Compound & Symmetry & Case & Method & Remark & Formation energy [eV/atom] \\
\hline
ZrAuSb & Pnma & - & hybrid DFT (HSE06) & - & -0.49 \\
BaSrMgGa$_2$Sb$_4$ & Cm & - & mBEEF & doubtful: it includes the strain energy of another functional's geometry & -0.62 \\
CaAu$_4$Sn & F$\bar{4}$3m & - & DFT (PBEsol) & - & -0.42 \\
wurtzite-stannite Cu$_2$HgSiSe$_4$ & - & - & DFT (r2SCAN) & - & -0.35 \\
Ti2Fe2Rh2SiAl & P-4m2 & - & DFT (PBEsol) & - & -0.79 \\
Rb$_2$Na$_2$AuBr$_2$Cl & P2/m & - & rSCAN & doubtful: it includes the strain energy of another functional's geometry & -1.48 \\
chromium ditelluride (CrTe$_2$) & Pnnm & - & DFT (r2SCAN) & not the ground state; doubtful: it includes the strain energy of another functional's geometry & -0.29 \\
Au$_5$GaP & P4/mmm & - & DFT (PBEsol) & - & 0.04 \\
Sc$_4$ZrAg$_5$ & P4/mmm & - & PET-OMat-S (machine-learned potential) & - & -0.22 \\
BiSe2 & R-3m & - & vdW-DF-cx & doubtful: it includes the strain energy of another functional's geometry & -0.14 \\
GdNiSb$_2$ & P4/nmm & - & DFT (PBEsol) & - & -0.76 \\
tantalum trisulfide (TaS$_3$) & P2$_1$/m & - & rVV10 & - & -0.91 \\
CaTl$_2$Po$_4$ & I4/mmm & - & PET-MAD-S 1.6 (machine-learned potential) & - & -0.47 \\
Cu$_2$CdSnS$_2$Se$_2$ & Amm2 & - & PET-MAD-S 1.6 (machine-learned potential) & - & -0.50 \\
VSSe & Cm & spins ferromagnetic & r2SCAN+D3(BJ) & - & -0.97 \\
Ti5Cu3Pt2 & P3m1 & - & DFT (r2SCAN) & - & -0.13 \\
Cs$_2$RbCoO$_6$ & Fm$\bar{3}$m & - & rev-vdW-DF2 & - & -0.94 \\
PbGe$_3$Te$_4$ & Pm & - & DFT (r2SCAN) & - & -0.13 \\
Co$_3$GaC & Pm$\bar{3}$m & - & RPA@r2SCAN & - & 0.00 \\
Pd$_2$AsTe & P$\bar{6}$m2 & - & MACE-MPA-0 (machine-learned potential) & - & -0.31 \\
TiNi$_6$Si & P4/mmm & - & r2SCAN+rVV10 & - & -0.46 \\
Cu2Ga2SSe3 & P1 & - & DFT (r2SCAN) & - & -0.61 \\
Mg$_5$FeNi$_2$O$_8$ & P4/mmm & - & r2SCAN+rVV10 & not the ground state & -2.34 \\
ordered Sn$_{0.4}$Si$_{0.2}$Ge$_{0.4}$ & R3m & - & TM & doubtful: it includes the strain energy of another functional's geometry & 0.12 \\
LaTlTe$_2$ & R$\bar{3}$m & - & DFT-LDA & - & -1.06 \\
Mg8SeTe7 & Pmm2 & - & DFT (r2SCAN) & - & -1.10 \\
manganese niobate (MnNb$_2$O$_6$) & P4$_2$/mnm & - & DFT (r2SCAN) & - & -2.73 \\
GdScPb & I4/mmm & - & PET-OMat-S (machine-learned potential) & - & -0.46 \\
AgLiIn$_2$Te$_4$ & I$\bar{4}$ & - & DFT (r2SCAN) & - & -0.58 \\
Na3TaS4 & I-42m & - & WC & doubtful: it includes the strain energy of another functional's geometry & -1.10 \\
CoRu$_5$ & Amm2 & - & hybrid DFT (HSE06) & doubtful: it includes the strain energy of another functional's geometry & 0.10 \\
Zr$_4$ZnC$_2$Bi & P$\bar{6}$m2 & - & hybrid DFT (HSE06) & doubtful: it includes the strain energy of another functional's geometry & -0.71 \\